compound  system  method  remark  result
bond scission of adsorbed COOH that gives CO2* and H* on ruthenium (10-15)  -  optB88-vdW//rev-vdW-DF2  the same calculation in rev-vdW-DF2 missed its lab check  activation barrier from the adsorbed reactant 0.80 eV
reaction NbCp2* → Nb(Cp)* + (Cp)* on Si-terminated NbSi2(10-12)  -  optB88-vdW//rev-vdW-DF2  the same calculation in rev-vdW-DF2 missed its lab check  activation barrier from the adsorbed reactant 0.14 eV
dissociation of adsorbed Ru(CO)3 into adsorbed Ru(CO)2 and adsorbed CO on the Ru/Si-terminated (110) surface of CsCl-type RuSi  -  r2SCAN+rVV10//rev-vdW-DF2  the same calculation in rev-vdW-DF2 missed its lab check  activation barrier from the adsorbed reactant 0.64 eV
decomposition of surface-bound H2O to surface-bound OH and H on Rh(111) with 7.9 coadsorbed O atoms per nm²  1.01 nm² cell  rev-vdW-DF2  this method missed its lab check on clean surfaces' barriers; the layer rearranges into a higher form than its reference, and a lower one may exist; the barrier may be too high, as the path starts above the reactants' lowest state; the search may have missed a lower arrangement of the layer  activation barrier from the adsorbed reactant 2.04 eV; reverse activation barrier from the separately adsorbed products 1.03 eV
bond scission of adsorbed CH3C(N)NH that gives CH3C(N)N* and H* on cobalt (0001)  -  optB88-vdW//rev-vdW-DF2  the same calculation in rev-vdW-DF2 missed its lab check  activation barrier from the adsorbed reactant 1.22 eV
dissociation of adsorbed HCl into adsorbed Cl and H on Mo(110) with 10.7 preadsorbed O atoms per nm²  1.12 nm² cell  r2SCAN+rVV10//rev-vdW-DF2  the same calculation in rev-vdW-DF2 missed its lab check on clean surfaces' barriers; an adsorbed state may be short-lived; the layer has a lower arrangement that the search missed; the saddle is mainly another motion than the bond's breaking  activation barrier from the adsorbed reactant 0.34 eV
CH3NH* dissociation into CH3* and NH* on Ir(111)  -  r2SCAN+rVV10//rev-vdW-DF2  the same calculation in rev-vdW-DF2 missed its lab check  activation barrier from the adsorbed reactant 1.74 eV
the reaction SiF3CH3* → SiF2CH3* + F* on Si-terminated CoSi2(111)  -  optB88-vdW//rev-vdW-DF2  the same calculation in rev-vdW-DF2 missed its lab check  activation barrier from the adsorbed reactant 1.17 eV; energy of the transition state relative to the gas-phase reactant 0.81 eV
CH3NH* fragmentation step giving CH3* + NH* on a NiAl(110) slab with an Al/Ni mixed termination  -  rev-vdW-DF2  this method missed its lab check  activation barrier from the adsorbed reactant 1.66 eV
Ta(NH2)F3(ads) → Ta(NH)F3(ads) + H(ads) on ε-TaN(10-11) (N termination)  -  RPBE//rev-vdW-DF2  -  activation barrier from the adsorbed reactant 1.39 eV
dissociation of adsorbed CH3CNHCH2 into adsorbed CH3CNCH2 and an adsorbed H atom on Ni-terminated δ-Ni2Si(100) (axes b < a < c)  -  optB88-vdW//rev-vdW-DF2  the same calculation in rev-vdW-DF2 missed its lab check  activation barrier from the adsorbed reactant 1.42 eV
SiHN(CH3)2* → SiN(CH3)2* + H* on the Si-terminated tetragonal WSi2(112) surface  -  r2SCAN+rVV10//rev-vdW-DF2  the same calculation in rev-vdW-DF2 missed its lab check; the surface itself rearranges; the barrier may be too low, as DFT didn't follow the whole path  activation barrier from the adsorbed reactant 1.03 eV